Within HSE06-D3//r²SCAN+rVV10, octafluorocyclobutane adsorbed on fluorinated rutile SnO2(110), with 4.7 terminal F and 4.7 bridging F per nm² (molecular adsorption, coverage 0.78 nm⁻²) (remark: not checked against measurements; depends on the slab's thickness) is found to have an E_ads (negative for stable adsorption) of -0.32 eV.
Within r²SCAN+rVV10, EtSH adsorbed on GaAs(100)-(2×2), ending in As dimers with one H each (molecular adsorption, coverage 0.78 nm⁻²) (remark: not checked against measurements) is found to have an E_ads (negative for stable adsorption) of -0.44 eV.
Within optB88-vdW//rev-vdW-DF2, HCOOH/Ru(10-15) with 1.8 acac nm⁻² preadsorbed (1.69 nm² cell, acac: acetylacetonate) (remark: the same calculation in rev-vdW-DF2 missed its lab check on clean surfaces) is found to have an adsorption energy (negative values indicate binding) of -1.47 eV.
SiHCl3/Si-terminated TaSi2(10-12) with an F precoverage of 15.7 nm⁻² (slab cell with a surface area of 1.53 nm²) was studied in optB88-vdW//rev-vdW-DF2 (remark: the same calculation in rev-vdW-DF2 missed its lab check on clean surfaces; the surface itself rearranges; the layer rearranges into a lower form than its reference; the layer has a lower arrangement that the search missed; the search may have missed a lower arrangement of the layer; may include a further rebuilding of the surface), where its adsorption energy (negative values indicate binding) equals -0.54 eV.
Rh(acac)(CO)2 adsorbed on the Rh(100) surface (acac: acetylacetonate) was studied in rev-vdW-DF2 (remark: this method missed its lab check), where its adsorption energy (negative values indicate binding) equals -4.09 eV and its formation energy w.r.t. Rh(s) + CH4(g) + H2O(g) + H2(g) equals 5.64 eV.
Within ωB97M-V//r²SCAN+rVV10, acetic acid adsorbed on hydroxylated α-Al2O3(0001), with 5.1 terminal OH and 5.1 bridging OH per nm² (molecular adsorption, coverage 0.73 nm⁻²) (remark: not checked against measurements; a bond of the surface opens) is found to have an E_ads (negative for stable adsorption) of -1.42 eV.
Within r²SCAN+rVV10//rev-vdW-DF2, MoO2Br2 adsorbed on Al-precovered Mo(321) with 5.4 Al atoms per nm² (slab cell with a surface area of 1.11 nm²) (remark: the same calculation in rev-vdW-DF2 missed its lab check on clean surfaces; it may split as it lands) is found to have an adsorption energy (negative values indicate binding) of -5.85 eV.
atomic Cl adsorbed on Ru/Si-terminated CsCl-type RuSi(110) precovered with 12.3 F per nm² (0.97 nm² cell) was studied in rev-vdW-DF2 (remark: this method missed its lab check on clean surfaces; the surface itself rearranges; the layer rearranges into a lower form than its reference; the layer has a lower arrangement that the search missed; may include a further rebuilding of the surface), where its adsorption energy (negative values indicate binding) equals -2.87 eV.
Si-terminated HfSi(210) (lattice constants b < c < a) with adsorbed SiBr3CH3 was studied in RPBE//rev-vdW-DF2 (remark: the same calculation in rev-vdW-DF2 missed its lab check), where its adsorption energy (negative values indicate binding) equals 0.07 eV and its formation energy ΔEf with respect to gaseous CH4, SiH4, HBr and H2 equals -1.79 eV.
Within r²SCAN+rVV10//rev-vdW-DF2, Ru(tmm)(CO)3 adsorbed on Al-terminated RuAl(100) precovered with 1.9 tmm per nm² (1.61 nm² cell, tmm: trimethylenemethane) (remark: the same calculation in rev-vdW-DF2 missed its lab check on clean surfaces) is found to have an adsorption energy (negative values indicate binding) of -1.67 eV.
Within rev-vdW-DF2, SiH3CH3 adsorbed on Si-terminated PtSi(011) (axes b < a < c) carrying 15.8 preadsorbed Si per nm² (slab cell with a surface area of 1.58 nm²) (remark: this method missed its lab check on clean surfaces; the search may have missed a lower arrangement of the layer) is found to have an adsorption energy (negative values indicate binding) of -0.34 eV and a shift in adsorption energy vs. the clean surface (positive if weaker) of -0.04 eV.
SiHMe3 adsorbed on bare monoclinic HfO2(001) (molecular adsorption, coverage 0.95 nm⁻²) was studied in ωB97M-V//r²SCAN+rVV10 (remark: not checked against measurements; the surface is metastable, as it has a lower form; at best metastable, as a reacted form is lower in r2SCAN+rVV10), where its E_ads (negative for stable adsorption) equals -1.05 eV.